bare RuAl(110), surface Al atom (bonded to 6 Ru and 3 Al, and to S of the adsorbate; 0.2 Å below the adsorbate-free surface's top heavy atom) beside intact adsorbed thiophene, coverage 1.00 per nm²; PBEsol ΔSCF on r2SCAN+rVV10 geometries (remark: its lab check passed, but had no case like this; its calibration, in a metal, may not carry over; at best metastable, as a reacted form is lower); binding energy Eb of the aluminum 2p3/2 level with respect to the Fermi energy after calibration to one experimental line: 72.25 eV